Computed values

PdSnSe3, Bi_Se center (next to 3 Pd) in a sheet, 1 in every 12 substituted; HSE (remark: doubtful: it includes the strain energy of another functional's geometry); substitution energy 0.02 eV
hexagonal LaCo4Al in P-6m2, No. 187, Zn_Al center, 1 in every 6 substituted; PET-OMat-S (machine-learned potential); substitution energy 0.55 eV
cubic HfCu4Al in F-43m, No. 216, Ni_Cu center, 1 in every 16 substituted; GGA-PBEsol; substitution energy -0.71 eV
hexagonal Zn15In in P-6m2, No. 187, Sn_Zn center (site 3 of 5), 1 in every 45 substituted; HSE (remark: doubtful); substitution energy 0.88 eV
orthorhombic YCuSnS3 in Ama2, No. 40, Mg_Cu center, 1 in every 6 substituted; r²SCAN+rVV10 (remark: doubtful: it includes the strain energy of another functional's geometry); substitution energy -0.30 eV
hexagonal Ti5Ta in P-62m, No. 189, Mo_Ta center, 1 in every 6 substituted; mBEEF (remark: doubtful: it includes the strain energy of another functional's geometry); substitution energy 0.21 eV
hexagonal K2Mo3As3 in P-6m2, No. 187, W_Mo center (site 2 of 2), 1 in every 12 substituted; r²SCAN+SOC (remark: doubtful: it includes the strain energy of another functional's geometry); substitution energy 0.39 eV
Sr2TlSbO6 in R-3, Ge substituting for Tl, 1 in 4; r²SCAN; substitution energy -1.75 eV
tetragonal ordered LaGa0.5Al3.5 in P4mm, No. 99, Y_La center (next to 12 Al and 4 Ga), 1 in every 8 substituted; PET-OMat-S (machine-learned potential); substitution energy 0.58 eV
BaPd4B in Pnma, Ag substituting for Pd (11-fold site), 1 in 16; r²SCAN+SOC (remark: doubtful: it includes the strain energy of another functional's geometry); substitution energy 0.61 eV
trigonal Y5As3 in P-31m, No. 162, Pb_As center, 1 in every 18 substituted; HSE; substitution energy 1.78 eV
Ti3Zn3N in Fd-3m, Sn substituting for Ti, 1 in 12; MACE-MPA-0 (machine-learned potential); substitution energy 2.66 eV
SnCdSe2 in P4/mmm, Ga substituting for Cd, 1 in 8; r²SCAN; substitution energy 0.38 eV
YScAl2N4 in R3m, Pb substituting for Y, 1 in 4; GGA-PBEsol; substitution energy 5.88 eV
wurtz-stannite copper zinc silicon sulfide, Sn_Cu center, 1 in every 8 substituted; HSE (remark: doubtful: it includes the strain energy of another functional's geometry); substitution energy 3.26 eV
tetragonal AgIn3P2Te2 in P-4m2, No. 115, Pb_In center (next to 2 P and 2 Te), 1 in every 12 substituted; PBEsol+D3(BJ) (remark: doubtful: it includes the strain energy of another functional's geometry); substitution energy 1.18 eV
tetragonal IrO2 (iridium oxide) in P42/mnm, No. 136, Zn_Ir center, 1 in every 8 substituted; PET-MAD-S 1.6 (machine-learned potential); substitution energy -0.44 eV
pinchite (Hg5O4Cl2), N_O center, 1 in every 16 substituted; TM (remark: doubtful: it includes the strain energy of another functional's geometry); substitution energy 3.51 eV
3R-LaCuO2, Rh_Cu center, 1 in every 8 substituted; BLYP (remark: doubtful: it includes the strain energy of another functional's geometry); substitution energy 1.65 eV
rhombohedral CaHf4S8 in R-3m, No. 166, Cr_Hf center (site 1 of 2), 1 in every 8 substituted; r²SCAN; substitution energy 2.02 eV
cubic Mg2Sc6CO in Fm-3m, No. 225, Zn_Mg center, 1 in every 6 substituted; LDA (remark: doubtful: it includes the strain energy of another functional's geometry); substitution energy -0.69 eV
tetragonal Ni3Sn in I4/mmm, No. 139, Al_Sn center, 1 in every 8 substituted; HSE; substitution energy -0.72 eV
monoclinic PtCuZn3 in C2/c, No. 15, Au_Cu center, 1 in every 6 substituted; PET-OMAD-S (machine-learned potential); substitution energy -0.09 eV
monoclinic Cd3Hg2Zn2S7 in Cm, No. 8, Ga_Hg center (site 1 of 2), 1 in every 6 substituted; GGA-PBEsol; substitution energy -0.71 eV
zinc-blende indium nitride, Ru_In center, 1 in every 16 substituted; r²SCAN (remark: doubtful); substitution energy 2.54 eV
ST12 germanium, Cd_Ge center (site 1 of 2), 1 in every 48 substituted; GGA-PBEsol; substitution energy 1.32 eV
rhombohedral Y5C in R-3m, No. 166, N_C center, 1 in every 4 substituted; GAM (remark: doubtful: it includes the strain energy of another functional's geometry); substitution energy -2.69 eV
A15 V3Al, Be_Al center, 1 in every 8 substituted; r²SCAN; substitution energy 0.68 eV
orthorhombic TiNbW4N6 in Pmm2, No. 25, P_N center (site 1 of 4), 1 in every 12 substituted; GGA-PBEsol; substitution energy 2.20 eV
triclinic Tl2GeSe3 in P-1, No. 2, substitutional vanadium impurity at the Ge site, 1 in every 6 substituted; GGA-PBEsol; substitution energy -0.71 eV
Cr3Se4 in P-1, Ti substituting for Cr (site 1 of 2), 1 in 12; GGA-PBEsol; substitution energy -1.55 eV
LuHCl, F_H center in a sheet, 1 in every 8 substituted; r²SCAN; substitution energy -3.87 eV